DFT results

1. surface reaction SiCH3* + H* → CH4* + Si* on the Si-terminated tetragonal WSi2(112) surface: harmonic transition-state theory on optB88-vdW//rev-vdW-DF2 (remark: the same calculation in rev-vdW-DF2 missed its lab check on barriers) lg(k<sub>f</sub>/s⁻¹) at 200 °C, site-normalised, unit coverages -11.3, lg(k<sub>f</sub>/s⁻¹) at 300 °C, site-normalised, unit coverages -7.0, lg(k<sub>f</sub>/s⁻¹) at 400 °C, site-normalised, unit coverages -3.9, log10(k<sub>rev</sub>/s⁻¹) at 300 °C, per site at unit coverages -5.3
2. formation of adsorbed HF from IrF* and H*, leaving Ir*, on Al/Ir-terminated IrAl(110): harmonic transition-state theory on rev-vdW-DF2 (remark: this method missed its lab check on barriers; the saddle is only one stage's, and another may be higher; DFT didn't follow the whole path) lg(k<sub>f</sub>/s⁻¹) at 200 °C, site-normalised, unit coverages -1.3, lg(k<sub>f</sub>/s⁻¹) at 300 °C, site-normalised, unit coverages 1.0, lg(k<sub>f</sub>/s⁻¹) at 400 °C, site-normalised, unit coverages 2.7, log10(k<sub>rev</sub>/s⁻¹) at 300 °C, per site at unit coverages 11.6
3. dissociation of adsorbed Mo(cyclo[CCHCHCHCH])(CO)2(NO) into Mo(CO)2(NO)* and cyclo[CCHCHCHCH]* on Mo(110): harmonic transition-state theory on rev-vdW-DF2 (remark: this method missed its lab check on barriers; a ligand is bound by another atom than usual; the barrier may be far too high, as the path may not begin at the reactant's lowest pose; DFT didn't follow the whole path) log10(k<sub>f</sub>/s⁻¹) at 200 °C -15.5, log10(k<sub>f</sub>/s⁻¹) at 300 °C -10.1, log10(k<sub>f</sub>/s⁻¹) at 400 °C -6.4
4. SiH<sub>2</sub>OH(a) → SiH<sub>2</sub>(a) + OH(a) on the ruthenium (10-15) surface: harmonic transition-state theory on r²SCAN+rVV10//rev-vdW-DF2 (remark: the same calculation in rev-vdW-DF2 missed its lab check on barriers; a bond is so stretched that an adsorbate may be little more than its pieces; the barrier may be far too high, as the path may not begin at the reactant's lowest pose) log10(k<sub>f</sub>/s⁻¹) at 200 °C 0.3, log10(k<sub>f</sub>/s⁻¹) at 300 °C 2.4, log10(k<sub>f</sub>/s⁻¹) at 400 °C 3.9
5. the reaction CH2CH(CH)O* → CH2CH(C)O* + H* on Rh(211): harmonic transition-state theory on RPBE//rev-vdW-DF2 log10(k<sub>f</sub>/s⁻¹) at 200 °C 9.7, log10(k<sub>f</sub>/s⁻¹) at 300 °C 10.4, log10(k<sub>f</sub>/s⁻¹) at 400 °C 10.9, log10(k<sub>rev</sub>/s⁻¹) at 300 °C, per site at unit coverages 3.5
6. the reaction CH3C(CH2)N* + O* → CH3C(CH)N* + OH* on Co(0001): harmonic transition-state theory on RPBE//rev-vdW-DF2 lg(k<sub>f</sub>/s⁻¹) at 200 °C, site-normalised, unit coverages 2.2, lg(k<sub>f</sub>/s⁻¹) at 300 °C, site-normalised, unit coverages 4.1, lg(k<sub>f</sub>/s⁻¹) at 400 °C, site-normalised, unit coverages 5.5, log10(k<sub>rev</sub>/s⁻¹) at 300 °C, per site at unit coverages 6.4
7. elementary step SiBr<sub>3</sub>N(CH<sub>3</sub>)<sub>2</sub>* → SiBr<sub>2</sub>N(CH<sub>3</sub>)<sub>2</sub>* + Br* on Si-terminated MoSi<sub>2</sub>(10-11) (hexagonal phase): harmonic transition-state theory on RPBE//rev-vdW-DF2 (remark: the saddle is mainly another motion than the bond's breaking; the reactant is unbound in this method, so this means little) log10(k<sub>f</sub>/s⁻¹) at 200 °C 1.3, log10(k<sub>f</sub>/s⁻¹) at 300 °C 3.0, log10(k<sub>f</sub>/s⁻¹) at 400 °C 4.3
8. reaction Hhfac* → hfac* + H* on Cu(111), Hhfac: hexafluoroacetylacetone (enol), hfac: hexafluoroacetylacetonate: harmonic transition-state theory on rev-vdW-DF2 (remark: this method missed its lab check on barriers) log10(k<sub>f</sub>/s⁻¹) at 200 °C 6.7, log10(k<sub>f</sub>/s⁻¹) at 300 °C 7.8, log10(k<sub>f</sub>/s⁻¹) at 400 °C 8.6, log10(k<sub>rev</sub>/s⁻¹) at 300 °C, per site at unit coverages 6.0, reactive sticking coefficient at 300 °C (log10) -5.7
9. surface step NH<sub>3</sub>* + O* → NH<sub>2</sub>* + OH* on the (111) face of iridium: harmonic transition-state theory on optB88-vdW//rev-vdW-DF2 (remark: the same calculation in rev-vdW-DF2 missed its lab check on barriers) lg(k<sub>f</sub>/s⁻¹) at 200 °C, site-normalised, unit coverages 3.0, lg(k<sub>f</sub>/s⁻¹) at 300 °C, site-normalised, unit coverages 4.6, lg(k<sub>f</sub>/s⁻¹) at 400 °C, site-normalised, unit coverages 5.8, log10(k<sub>rev</sub>/s⁻¹) at 300 °C, per site at unit coverages 10.4
10. I dissociation step SiI<sub>2</sub>OC(CH<sub>3</sub>)(CHC(CH<sub>3</sub>)(O))(ad) → SiIOC(CH<sub>3</sub>)(CHC(CH<sub>3</sub>)(O))(ad) + I(ad) on the Si-terminated PtSi(011) slab (bulk cell with b < a < c): harmonic transition-state theory on r²SCAN+rVV10//rev-vdW-DF2 (remark: the same calculation in rev-vdW-DF2 missed its lab check on barriers) log10(k<sub>f</sub>/s⁻¹) at 200 °C 10.6, log10(k<sub>f</sub>/s⁻¹) at 300 °C 11.0, log10(k<sub>f</sub>/s⁻¹) at 400 °C 11.3, log10(k<sub>rev</sub>/s⁻¹) at 300 °C, per site at unit coverages 6.2
11. the reaction Al(N(CH3)2)* → Al* + N(CH3)2* on Al-terminated Al3Ti(110): harmonic transition-state theory on r²SCAN+rVV10//rev-vdW-DF2 (remark: the same calculation in rev-vdW-DF2 missed its lab check on barriers) log10(k<sub>f</sub>/s⁻¹) at 200 °C 5.4, log10(k<sub>f</sub>/s⁻¹) at 300 °C 6.8, log10(k<sub>f</sub>/s⁻¹) at 400 °C 7.8, log10(k<sub>rev</sub>/s⁻¹) at 300 °C, per site at unit coverages 5.2
12. the reaction SiF2N(CH3)2* → SiFN(CH3)2* + F* on Si-terminated C54-TiSi2(111): harmonic transition-state theory on r²SCAN+rVV10//rev-vdW-DF2 (remark: the same calculation in rev-vdW-DF2 missed its lab check on barriers) log10(k<sub>f</sub>/s⁻¹) at 200 °C 3.9, log10(k<sub>f</sub>/s⁻¹) at 300 °C 5.7, log10(k<sub>f</sub>/s⁻¹) at 400 °C 6.9, log10(k<sub>rev</sub>/s⁻¹) at 300 °C, per site at unit coverages 13.1